ScAlP2 (P4/mmm, #123) by SevenNet-l3i5 (machine-learned potential) → ΔH_f -0.8 eV atom⁻¹
HfZr6RuN8 (P2/m) by DFT (PBEsol) → ΔH_f -1.7 eV atom⁻¹
BiVO2Se2 (P-6m2) by PBE+D3(BJ) → ΔH_f -0.7 eV atom⁻¹
LiMgAuSn (F-43m, #216) by PW91 → ΔH_f -0.4 eV atom⁻¹
Fe2CoCu (I4/mmm, #139) by DFT (PBEsol) → ΔH_f 0.1 eV atom⁻¹
BaAl2ZrO6 (R32, #155) by DFT (PBE) (remark: doubtful: it includes the strain energy of another functional's geometry) → ΔH_f -2.8 eV atom⁻¹
Mn2AuIn (P4/mmm, #123) by DFT-LDA → ΔH_f 0.2 eV atom⁻¹
CO2 phase V by MACE-MPA-0+D3(BJ) (machine-learned potential) → ΔH_f -1.1 eV atom⁻¹
Tc2N (P63/mmc, #194) by DFT (PBE) → ΔH_f -0.1 eV atom⁻¹
Zn2SSe (P3m1, #156) by PET-MAD-S 1.6 (machine-learned potential) → ΔH_f -0.9 eV atom⁻¹
Ca3VO4 (Pm-3m, #221) by DFT (PBE) (remark: doubtful: it includes the strain energy of another functional's geometry) → ΔH_f -2.5 eV atom⁻¹
HfSnO4 (P-4m2, #115) by DFT-LDA (remark: doubtful: it includes the strain energy of another functional's geometry) → ΔH_f -2.9 eV atom⁻¹